{"compound": "InAl2P2As", "space_group": "I-4m2", "system": "-2.4% uniaxial strain along [110]", "method": "PBEsol", "energy difference ΔE with respect to the unstrained lattice [meV atom⁻¹]": 2.805, "applied uniaxial stress (σ > 0 for tension) [GPa]": -1.580}
{"compound": "Zn6S3Se2Te", "space_group": "P3m1", "system": "+1.5% biaxial strain in the (0001) plane", "method": "LDA", "energy difference ΔE with respect to the unstrained lattice [meV atom⁻¹]": 4.267, "mean biaxial stress (tension positive) [GPa]": 2.077}
{"compound": "RbLiZnS2", "space_group": "C2/c", "system": "+3% biaxial strain in the (100) plane", "method": "PBEsol", "energy difference ΔE with respect to the unstrained lattice [meV atom⁻¹]": 6.982, "mean biaxial stress (tension positive) [GPa]": 1.665}
{"compound": "WZnBa2O6", "space_group": "Fm-3m, #225", "system": "(110) biaxial strain, ε = +2.4%", "method": "PBEsol", "energy difference ΔE with respect to the unstrained lattice [meV atom⁻¹]": 11.59, "mean biaxial stress (tension positive) [GPa]": 5.652}
{"compound": "BaCO3", "space_group": "R3m", "system": "+0.5% biaxial strain in the (0001) plane", "method": "WC", "energy difference ΔE with respect to the unstrained lattice [meV atom⁻¹]": 0.221, "mean biaxial stress (tension positive) [GPa]": 0.473}
{"compound": "Ag8CuNi", "space_group": "Cmmm", "system": "+3% biaxial strain in the (001) plane", "method": "EAM (force field)", "energy difference ΔE with respect to the unstrained lattice [meV atom⁻¹]": 6.972, "mean biaxial stress (tension positive) [GPa]": 2.082}
{"compound": "ordered Mg0.2Cd0.8Se", "space_group": "R3m, #160", "system": "(0001) biaxial strain, ε = +1.2%", "method": "LDA", "remark": "doubtful: the cell isn't fully relaxed", "energy difference ΔE with respect to the unstrained lattice [meV atom⁻¹]": 2.206, "mean biaxial stress (tension positive) [GPa]": 1.083}
{"compound": "PtCuF6", "space_group": "R-3, #148", "system": "+2% uniaxial strain parallel to [0001]", "method": "SevenNet-0 (machine-learned potential)", "energy difference ΔE with respect to the unstrained lattice [meV atom⁻¹]": 0.584, "applied uniaxial stress (σ > 0 for tension) [GPa]": 0.740}
{"compound": "AuLa2LiO2Se2", "space_group": "P-4m2, #115", "system": "(001) biaxial strain, ε = +0.8%", "method": "MACE-MPA-0 (machine-learned potential)", "energy difference ΔE with respect to the unstrained lattice [meV atom⁻¹]": 0.934, "mean biaxial stress (tension positive) [GPa]": 0.954}
{"compound": "wurtzite MgTe", "space_group": "P63mc", "system": "+1.5% biaxial strain in the (0001) plane", "method": "r²SCAN", "energy difference ΔE with respect to the unstrained lattice [meV atom⁻¹]": 3.115, "mean biaxial stress (tension positive) [GPa]": 0.975}
{"compound": "AgCuGa2Te3S", "space_group": "Cm", "system": "-1.5% biaxial strain in the (001) plane", "method": "PBEsol", "energy difference ΔE with respect to the unstrained lattice [meV atom⁻¹]": 2.290, "mean biaxial stress (tension positive) [GPa]": -0.955}
{"compound": "RbK2H2F", "space_group": "I4/mmm", "system": "+0.75% biaxial strain in the (001) plane", "method": "r²SCAN", "energy difference ΔE with respect to the unstrained lattice [meV atom⁻¹]": 0.366, "mean biaxial stress (tension positive) [GPa]": 0.344}
{"compound": "TaRb2FrO4", "space_group": "I-42m, #121", "system": "(001) biaxial strain, ε = -2%", "method": "PBEsol", "energy difference ΔE with respect to the unstrained lattice [meV atom⁻¹]": 1.914, "mean biaxial stress (tension positive) [GPa]": -0.563}
{"compound": "TlPbCsCl6", "space_group": "P312, #149", "system": "(11-20) biaxial strain, ε∥ = +2%, ε⊥ = 0", "method": "LDA", "remark": "doubtful: it relaxed to a cell whose proportions differ from the given one's by over 8%", "energy difference ΔE with respect to the unstrained lattice [meV atom⁻¹]": 2.295, "mean biaxial stress (tension positive) [GPa]": 0.533}
{"compound": "CaLi2Na2P2", "space_group": "R-3m, #166", "system": "-2.4% uniaxial strain parallel to [1-100]", "method": "PBEsol", "energy difference ΔE with respect to the unstrained lattice [meV atom⁻¹]": 2.946, "applied uniaxial stress (σ > 0 for tension) [GPa]": -2.100}
{"compound": "MgZn3S3Se", "space_group": "Amm2", "system": "-3% biaxial strain in the (001) plane, other dimensions held", "method": "PET-OMAD-S (machine-learned potential)", "energy difference ΔE with respect to the unstrained lattice [meV atom⁻¹]": 17.97, "mean biaxial stress (tension positive) [GPa]": -4.923}
{"compound": "AgYSSe", "space_group": "Cmm2, #35", "system": "+0.75% uniaxial strain parallel to [010]", "method": "PBEsol", "energy difference ΔE with respect to the unstrained lattice [meV atom⁻¹]": 0.342, "applied uniaxial stress (σ > 0 for tension) [GPa]": 0.659}
{"compound": "ordered InTe0.5Se0.5", "space_group": "Cm, #8", "system": "+3% [010] uniaxial strain, lateral dimensions fixed", "method": "r2SCAN+D3(BJ)", "remark": "doubtful: it relaxed to a cell whose proportions differ from the given one's by over 8%", "energy difference ΔE with respect to the unstrained lattice [meV atom⁻¹]": 5.410, "applied uniaxial stress (σ > 0 for tension) [GPa]": 1.871}
{"compound": "Cu2O", "space_group": "Pn-3m, #224", "system": "(110) biaxial strain, ε = +3%", "method": "r²SCAN", "energy difference ΔE with respect to the unstrained lattice [meV atom⁻¹]": 3.235, "mean biaxial stress (tension positive) [GPa]": 1.520}
{"compound": "Al2CuPt3", "space_group": "P3m1, #156", "system": "(0001) biaxial strain, ε = +2.4%", "method": "EAM (force field)", "remark": "doubtful: it relaxed to a cell whose proportions differ from the given one's by over 8%", "energy difference ΔE with respect to the unstrained lattice [meV atom⁻¹]": 14.74, "mean biaxial stress (tension positive) [GPa]": 6.463}
{"compound": "orthorhombic tridymite (SiO2)", "space_group": "C222_1, #20", "system": "(001) biaxial strain, ε∥ = +1%, ε⊥ = 0", "method": "PBEsol", "energy difference ΔE with respect to the unstrained lattice [meV atom⁻¹]": 0.556, "mean biaxial stress (tension positive) [GPa]": 0.582}
{"compound": "PtSnS2Se2", "space_group": "C2/m, #12", "system": "+1.6% [001] uniaxial strain, lateral dimensions fixed", "method": "rVV10", "energy difference ΔE with respect to the unstrained lattice [meV atom⁻¹]": 2.304, "applied uniaxial stress (σ > 0 for tension) [GPa]": 1.917}
{"compound": "gamma AlTi", "system": "under +1.2% shear between [001] and [110]", "method": "EAM (force field)", "energy difference ΔE with respect to the unstrained lattice [meV atom⁻¹]": 0.693, "tangential stress [GPa]": 1.106}
{"compound": "La2O2Se", "space_group": "I4/mmm, #139", "system": "(001) biaxial strain, ε = +0.5%", "method": "PET-OMat-S (machine-learned potential)", "energy difference ΔE with respect to the unstrained lattice [meV atom⁻¹]": 0.523, "mean biaxial stress (tension positive) [GPa]": 0.732}